hydroxylated α-Al2O3 (0001) facet with bridge-bonded OH at a surface concentration of 15.3/nm², F atom (in F5W; bonded to W; accepting an H bond from O; one of 4 alike) of the adsorbed product of the step O-H* + WF6 → O-WF5* + HF, coverage = 0.73/nm2 | PBEsol ΔSCF on r2SCAN+rVV10 geometries (remark: not checked against measurements; the product may have lower forms) | F 1s BE shift (reference: F attached to W in WF6 vapor): -3.44 eV